{"formula": "amorphous SiO2 with 4.1 OH per nm²", "case": "tetrakis(dimethylamido)titanium adsorbed, 1.45 nm² cell", "xc": "r2SCAN+rVV10", "remark": "one patch of a glass that a learned potential made; the slab has a lower form", "shortest distance from the molecule's N to the surface's H [Å]": 1.61, "net Bader charge of the adsorbed molecule [e]": 0.18}